First-principles data

Compound, Symmetry, System, Theory, Remark, Result
VW2Ge2Si4, Fmmm, "(010) surface, 4.0 Å film", PBE, -, mean distance to the nearest neighbour 2.522 Å; distance between the film's outermost nuclei 2.726 Å; shortest distance between two atoms 2.412 Å
B3As2Sb, P3m1, "(11-20) surface, 7.0 Å film", r²SCAN, -, mean distance to the nearest neighbour 2.066 Å; distance between the film's outermost nuclei 6.113 Å; shortest distance between two atoms 2.005 Å
wurtzite AlN(10-10) slab, "P6_3mc, No. 186", 10.7-Å-thick slab, LDA, -, mean distance to the nearest neighbour 1.830 Å; distance between the film's outermost nuclei 8.831 Å; shortest distance between two atoms 1.760 Å
CoFe(11-20) slab, "R-3m, No. 166", 6.2-Å-thick slab, PBEsol, -, mean distance to the nearest neighbour 2.397 Å; distance between the film's outermost nuclei 4.952 Å; shortest distance between two atoms 2.333 Å
ordered Al0.5In0.5N(11-20) slab, "R3m, No. 160", 8.2-Å-thick slab, PBEsol, -, mean distance to the nearest neighbour 1.915 Å; distance between the film's outermost nuclei 7.030 Å; shortest distance between two atoms 1.809 Å
rock-salt InP, Fm-3m, "(110) surface, 7.8 Å film", PBE, -, mean distance to the nearest neighbour 2.642 Å; distance between the film's outermost nuclei 5.993 Å; shortest distance between two atoms 2.637 Å
CaMgS2(11-20) slab, "R-3m, No. 166", 3.8-Å-thick slab, PBEsol, -, mean distance to the nearest neighbour 2.459 Å; distance between the film's outermost nuclei 2.062 Å; shortest distance between two atoms 2.397 Å
MnPtS3Se, -, 2D slab, PBE, -, mean distance to the nearest neighbour 2.384 Å; height between the outermost atoms 2.732 Å; lattice constant a 3.508 Å; lattice constant b 6.066 Å; mean distance from S to its 3 nearest neighbours 2.381 Å; mean distance from Se to its 3 nearest neighbours 2.499 Å
AlNO4(100) slab, "P2_1, No. 4", 11.6-Å-thick slab, PBEsol, -, mean distance to the nearest neighbour 1.421 Å; distance between the film's outermost nuclei 10.26 Å; shortest distance between two atoms 1.238 Å
Al6NbTi(010) slab, "C2/m, No. 12", 9.6-Å-thick slab, PBE, -, mean distance to the nearest neighbour 2.705 Å; distance between the film's outermost nuclei 7.783 Å; shortest distance between two atoms 2.665 Å
MoPb2(0001) slab, "P6_422, No. 181", 10.1-Å-thick slab, PBEsol, -, mean distance to the nearest neighbour 2.724 Å; distance between the film's outermost nuclei 8.388 Å; shortest distance between two atoms 2.258 Å
monoclinic InSe, -, "2D slab, 3L", r²SCAN+D3(BJ), -, mean distance to the nearest neighbour 2.665 Å; height between the outermost atoms 12.69 Å; mean spacing of the layers 4.723 Å
HT-CoLiO2(11-20) slab, -, 5.7-Å-thick slab, PBE, -, mean distance to the nearest neighbour 1.886 Å; distance between the film's outermost nuclei 4.141 Å; shortest distance between two atoms 1.858 Å
ordered Hg0.5Zn0.5Se0.5Te0.5(11-20) slab, "P3m1, No. 156", 12.9-Å-thick slab, r²SCAN, -, mean distance to the nearest neighbour 2.528 Å; distance between the film's outermost nuclei 11.23 Å; shortest distance between two atoms 2.374 Å
CeTe, -, "(110) slab, approximately 8 Å thick, with Bi on the outermost Ce sites", LDA, -, mean distance to the nearest neighbour 3.191 Å; height between the outermost atoms 5.169 Å; distance from a replaced site to the nearest atom of the rest of the film 3.188 Å
ordered Ge0.5Si0.5P, "Cm, No. 8", "2D slab, 2L", PBE+D3(BJ), -, mean distance to the nearest neighbour 2.306 Å; height between the outermost atoms 11.16 Å; mean spacing of the layers 6.322 Å
ordered Al0.5Ga0.5N(11-20) slab, "P3m1, No. 156", 4.8-Å-thick slab, PBE, -, mean distance to the nearest neighbour 1.852 Å; distance between the film's outermost nuclei 3.275 Å; shortest distance between two atoms 1.807 Å
C3Hf2Ta(001) slab, "I4/mmm, No. 139", 13.6-Å-thick slab, PBEsol, -, mean distance to the nearest neighbour 2.208 Å; distance between the film's outermost nuclei 11.28 Å; shortest distance between two atoms 2.169 Å
15R-SZn(11-20) slab, -, 7.7-Å-thick slab, PBE, -, mean distance to the nearest neighbour 2.292 Å; distance between the film's outermost nuclei 6.106 Å; shortest distance between two atoms 2.266 Å
IrNi2Au, Pmmm, "(110) surface, 8.7 Å film", PBE, -, mean distance to the nearest neighbour 2.555 Å; distance between the film's outermost nuclei 6.824 Å; shortest distance between two atoms 2.453 Å
CdMnSSe(11-20) slab, "R3m, No. 160", 3.8-Å-thick slab, PBEsol, not the ground state, mean distance to the nearest neighbour 2.419 Å; distance between the film's outermost nuclei 2.652 Å; shortest distance between two atoms 2.339 Å
O2Ti (anatase), -, "(100) surface plane, 5.7-Å-thick slab", PBE, -, mean distance to the nearest neighbour 1.868 Å; distance between the film's outermost nuclei 4.439 Å; shortest distance between two atoms 1.801 Å
W2GeSi3, Amm2, "(010) surface, 6.9 Å film", PBE, -, mean distance to the nearest neighbour 2.544 Å; distance between the film's outermost nuclei 5.200 Å; shortest distance between two atoms 2.478 Å
Cr3Te(110) slab, "Fm-3m, No. 225", 8.3-Å-thick slab, LDA, -, mean distance to the nearest neighbour 2.264 Å; distance between the film's outermost nuclei 7.991 Å; shortest distance between two atoms 2.094 Å